DFT results

In the lab, BaTiO3 (Pm-3m) shows a band gap of 3.41 eV (thermal gap from high-temperature equilibrium conductivity (above 600 C), conductivity minimum vs PO2). With RPBE, we obtain for cubic perovskite BaTiO<sub>3</sub> a computed least direct gap of 1.90 eV. Calculations on Na2CdGe2S6 (Cc) with r2SCANh yield a computed least direct gap of 3.47 eV. Calculations on BiO(IO<sub>3</sub>) (Pca2<sub>1</sub>, no. 29) (on the r2SCAN+rVV10 structure) with G0W0@PBE yield a computed least direct gap of 3.92 eV. With B3LYP, we obtain for tetragonal PbTiO3 (P4mm) (remark: it relaxed far from the starting structure) a computed least direct gap of 4.40 eV.